DFT results

Formula & Space group & System & Theory & Remark & Result \\
\hline
BaZnSi & P6₃/mmc & cell and coordinates from the r²SCAN meta-GGA & r2SCAN + Boltzmann transport with a constant mean free path & this method missed its lab check; the mean Hall coefficient's sign depends on the scattering that is assumed; the bands' parts of the mean Hall coefficient nearly cancel, so unequal scattering could change even its sign; so anisotropic that a polycrystal's value can lie far from the mean & ordinary Hall coefficient for B ∥ a and ωcτ ≪ 1 at 295 K (RH < 0 for electrons) -22.2 ×10⁻¹⁰ m³/C; normal Hall coefficient at 295 K in a weak magnetic field parallel to c (negative for n-type conduction) 9.46 ×10⁻¹⁰ m³/C; directionally averaged low-field Hall coefficient R0 at T = 295 K -11.7 ×10⁻¹⁰ m³/C \\
ZrCu2Cd & Fm-3m & r2SCAN structure & HSE06 + Boltzmann transport with a constant mean free path & the same calculation in r2SCAN missed its lab check & ordinary low-field Hall coefficient RH at 295 K (negative for electrons) 4.15 ×10⁻¹⁰ m³/C \\
La₄C₅Cl₂ & C2/m & relaxed using the r2SCAN functional, b the shortest axis and a the longest & r2SCAN with spin–orbit coupling + Boltzmann transport with a constant relaxation time & the same calculation in r2SCAN missed its lab check on Hall coefficients for a constant mean free path & directionally averaged low-field Hall coefficient R0 at T = 295 K -8.22 ×10⁻¹⁰ m³/C \\
Zr₂Ir & I4/mcm & cell and coordinates from the r²SCAN meta-GGA & r2SCAN with spin–orbit coupling + Boltzmann transport with a constant relaxation time & the same calculation in r2SCAN missed its lab check on Hall coefficients for a constant mean free path; the lattice has imaginary phonons at 295 K in one or more functionals; the mean Hall coefficient's sign depends on the scattering that is assumed & ordinary Hall coefficient for B ∥ a and ωcτ ≪ 1 at 295 K (RH < 0 for electrons) 2.05 ×10⁻¹⁰ m³/C; normal Hall coefficient at 295 K in a weak magnetic field parallel to c (negative for n-type conduction) -5.83 ×10⁻¹⁰ m³/C; directionally averaged low-field Hall coefficient R0 at T = 295 K -0.577 ×10⁻¹⁰ m³/C \\
LuPt2Si & Pnma & r2SCAN structure, axes c < b < a & r2SCAN with spin–orbit coupling + Boltzmann transport with a constant relaxation time & the same calculation in r2SCAN missed its lab check on Hall coefficients for a constant mean free path & ordinary Hall coefficient for B ∥ a and ωcτ ≪ 1 at 295 K (RH < 0 for electrons) -2.21 ×10⁻¹⁰ m³/C; low-field ordinary Hall constant at 295 K for a field applied along the b direction (positive if hole-like) -5.47 ×10⁻¹⁰ m³/C; normal Hall coefficient at 295 K in a weak magnetic field parallel to c (negative for n-type conduction) -0.953 ×10⁻¹⁰ m³/C; directionally averaged low-field Hall coefficient R0 at T = 295 K -2.88 ×10⁻¹⁰ m³/C \\
YPd2Sn & Fm-3m & - & RPBE + Boltzmann transport with electron-phonon scattering & the same calculation in r2SCAN missed its lab check on Hall coefficients for a constant mean free path; the lattice has imaginary phonons at 295 K in one or more functionals & ordinary low-field Hall coefficient RH at 295 K (negative for electrons) 6.72 ×10⁻¹⁰ m³/C; phonon-limited Hall mobility μH at 295 K 7.9 cm2/V·s \\
rock-salt YBi & - & cell and coordinates from the r²SCAN meta-GGA & PBEsol + Boltzmann transport with a constant mean free path & the same calculation in r2SCAN missed its lab check; without dispersion, so weakly bound layers or chains may lie too far apart; the mean Hall coefficient's sign depends on the scattering that is assumed & ordinary low-field Hall coefficient RH at 295 K (negative for electrons) -8.03 ×10⁻¹⁰ m³/C \\
KAu₃Sn₃ & Pmmn & structure optimized with r2SCAN, axes chosen so that c > b > a & HSE06 + Boltzmann transport with a constant relaxation time & the same calculation in r2SCAN missed its lab check on Hall coefficients for a constant mean free path & ordinary Hall coefficient for B ∥ a and ωcτ ≪ 1 at 295 K (RH < 0 for electrons) 3.28 ×10⁻¹⁰ m³/C; low-field ordinary Hall constant at 295 K for a field applied along the b direction (positive if hole-like) -2.07 ×10⁻¹⁰ m³/C; normal Hall coefficient at 295 K in a weak magnetic field parallel to c (negative for n-type conduction) -2.85 ×10⁻¹⁰ m³/C; directionally averaged low-field Hall coefficient R0 at T = 295 K -0.547 ×10⁻¹⁰ m³/C \\
LuOsB₂ & Pnma & at the r2SCAN equilibrium geometry, lattice constants ordered b < a < c & HSE06 + Boltzmann transport with a constant relaxation time & the same calculation in r2SCAN missed its lab check on Hall coefficients for a constant mean free path; a component's sign depends on the scattering that is assumed & ordinary Hall coefficient for B ∥ a and ωcτ ≪ 1 at 295 K (RH < 0 for electrons) -38.2 ×10⁻¹⁰ m³/C; low-field ordinary Hall constant at 295 K for a field applied along the b direction (positive if hole-like) 8.17 ×10⁻¹⁰ m³/C; normal Hall coefficient at 295 K in a weak magnetic field parallel to c (negative for n-type conduction) 11.5 ×10⁻¹⁰ m³/C; directionally averaged low-field Hall coefficient R0 at T = 295 K -6.16 ×10⁻¹⁰ m³/C \\
Li₈Pb₃ & R3̄m & cell and coordinates from the r²SCAN meta-GGA & HSE06 + Boltzmann transport with a constant mean free path & the same calculation in r2SCAN missed its lab check; so anisotropic that a polycrystal's value can lie far from the mean & ordinary Hall coefficient for B ∥ a and ωcτ ≪ 1 at 295 K (RH < 0 for electrons) -0.343 ×10⁻¹⁰ m³/C; normal Hall coefficient at 295 K in a weak magnetic field parallel to c (negative for n-type conduction) 3.23 ×10⁻¹⁰ m³/C; directionally averaged low-field Hall coefficient R0 at T = 295 K 0.847 ×10⁻¹⁰ m³/C \\
SrTl & Pm3̄m & cell and coordinates from the r²SCAN meta-GGA & LAK + Boltzmann transport with a constant mean free path & the same calculation in r2SCAN missed its lab check & ordinary low-field Hall coefficient RH at 295 K (negative for electrons) 0.664 ×10⁻¹⁰ m³/C \\
BaPtAs & P2₁3 & cell and coordinates from the r²SCAN meta-GGA & r2SCAN + Boltzmann transport with a constant relaxation time & this method missed its lab check on Hall coefficients for a constant mean free path; without dispersion, so weakly bound layers or chains may lie too far apart; the mean Hall coefficient's sign depends on the scattering that is assumed & ordinary low-field Hall coefficient RH at 295 K (negative for electrons) -1.70 ×10⁻¹⁰ m³/C \\